Computed values

## low-density amorphous InGaZnO4 (5.53 g/cm³), In atom (neighbours O at 2.05, 2.30, 2.33 and 2.35 Å; nearest metal In at 3.22 Å; 2.09 Å from the defect) with the most spin in its sphere at an O vacancy (charge +1; the missing O was bonded to 3 In; nearest metals In at 2.1 Å, In at 2.3 Å, In at 2.4 Å, Ga at 3.6 Å and Zn at 3.7 Å)
DFT-r2SCAN results
remark: a learned potential made the glass; this form is never the stable one in HSE06
local s spin magnetization inside the PAW sphere: 0.159 electrons
p-orbital spin population in the atom's PAW sphere: 0.059 electrons
d component of the site-projected spin magnetisation (PAW sphere): -0.004 electrons

## amorphous In-Ga-Zn oxide (In:Ga:Zn = 1:3:6), Ga atom (neighbours O at 1.82, 1.82, 1.86 and 1.90 Å; nearest metal Zn at 2.93 Å; 6.77 Å from the defect) at an O vacancy holding one H (charge 0; as H on metal; the missing O was bonded to 2 In, 1 Ga and 1 Zn; nearest metals In at 1.9 Å, Zn at 2.0 Å, Ga at 2.6 Å, In at 2.6 Å and Zn at 3.0 Å)
DFT-r2SCAN results
remark: a learned potential made the glass; this form is never the stable one in HSE06
local s spin magnetization inside the PAW sphere: 0.002 electrons
p-orbital spin population in the atom's PAW sphere: 0.002 electrons
d component of the site-projected spin magnetisation (PAW sphere): 0.000 electrons

## amorphous mixed oxide of indium, gallium and zinc in the atomic proportions 2:3:1, In atom (neighbours O at 2.08, 2.08, 2.20, 2.23, 2.29 and 2.50 Å; nearest metal Ga at 3.03 Å; 3.99 Å from the defect) at interstitial H (charge 0; as H on metal; nearest metals Zn at 1.8 Å, Ga at 2.2 Å, In at 2.5 Å, Ga at 3.2 Å and Ga at 3.4 Å)
HSE06 on r²SCAN geometries results
remark: a learned potential made the glass; the structure isn't a minimum in HSE06; this form is never the stable one in HSE06
local s spin magnetization inside the PAW sphere: -0.001 electrons
p-orbital spin population in the atom's PAW sphere: 0.002 electrons
d component of the site-projected spin magnetisation (PAW sphere): 0.004 electrons

## amorphous In-Ga-Zn oxide (In:Ga:Zn = 1:3:2), Zn atom (neighbours O at 1.92, 1.94 and 2.21 Å; H at 1.65 Å; nearest metal Zn at 2.93 Å; 1.65 Å from the defect) at an O vacancy holding one H (charge 0; as H on metal; the missing O was bonded to 1 In, 1 Ga and 1 Zn; nearest metals Zn at 1.9 Å, In at 2.2 Å, Ga at 2.9 Å, Zn at 3.3 Å and Zn at 3.7 Å)
LAK on r²SCAN geometries results
remark: a learned potential made the glass; this form is never the stable one in HSE06
local s spin magnetization inside the PAW sphere: 0.015 electrons
p-orbital spin population in the atom's PAW sphere: 0.016 electrons
d component of the site-projected spin magnetisation (PAW sphere): 0.004 electrons

## amorphous In-Ga-O with In:Ga = 1:5, Ga atom (neighbours O at 1.85, 1.85, 1.86 and 1.93 Å; nearest metal Ga at 3.05 Å; 4.61 Å from the defect) at an O vacancy (charge +1; the missing O was bonded to 1 In and 2 Ga; nearest metals Ga at 1.8 Å, Ga at 2.0 Å, In at 2.1 Å, Ga at 3.6 Å and Ga at 3.6 Å)
DFT-r2SCAN results
remark: a learned potential made the glass; this form is never the stable one in HSE06
local s spin magnetization inside the PAW sphere: 0.003 electrons
p-orbital spin population in the atom's PAW sphere: 0.003 electrons
d component of the site-projected spin magnetisation (PAW sphere): 0.001 electrons

## amorphous mixed oxide of indium, gallium and zinc in the atomic proportions 1:4:1, O atom (neighbours Ga at 1.86 Å (which has 4 O), Zn at 2.05 Å (4 O), Zn at 2.10 Å (5 O), Ga at 2.14 Å (5 O); 5.52 Å from the defect) at an O vacancy holding one H (charge 0; as H on metal; the missing O was bonded to 2 Ga; nearest metals Ga at 1.8 Å, Ga at 2.5 Å, Zn at 2.7 Å, Ga at 2.8 Å and Zn at 3.0 Å)
LAK on r²SCAN geometries results
remark: a learned potential made the glass; this form is never the stable one in HSE06
local s spin magnetization inside the PAW sphere: 0.007 electrons
p-orbital spin population in the atom's PAW sphere: 0.070 electrons

## amorphous Ga-Zn-O with Ga:Zn = 5:1, Ga atom (neighbours O at 1.78, 1.80 and 1.83 Å; nearest metal Ga at 2.77 Å; 1.9 Å from the defect) with the most spin in its sphere at an O vacancy (charge +1; the missing O was bonded to 2 Ga and 1 Zn; nearest metals Ga at 1.9 Å, Ga at 1.9 Å, Zn at 2.6 Å, Ga at 3.1 Å and Ga at 3.3 Å)
LAK on r²SCAN geometries results
remark: a learned potential made the glass; this form is never the stable one in HSE06
local s spin magnetization inside the PAW sphere: 0.037 electrons
p-orbital spin population in the atom's PAW sphere: 0.083 electrons
d component of the site-projected spin magnetisation (PAW sphere): 0.018 electrons

## amorphous Ga-Zn-O with Ga:Zn = 1:1, Zn atom (neighbours O at 1.98, 2.01, 2.08 and 2.14 Å; nearest metal Ga at 2.91 Å; 2.14 Å from the defect) at an O vacancy (charge +1; the missing O was bonded to 2 Ga and 1 Zn; nearest metals Ga at 1.8 Å, Zn at 2.1 Å, Ga at 2.6 Å, Zn at 3.2 Å and Ga at 3.5 Å)
LAK on r²SCAN geometries results
remark: a learned potential made the glass; this form is never the stable one in HSE06
local s spin magnetization inside the PAW sphere: 0.010 electrons
p-orbital spin population in the atom's PAW sphere: 0.012 electrons
d component of the site-projected spin magnetisation (PAW sphere): 0.012 electrons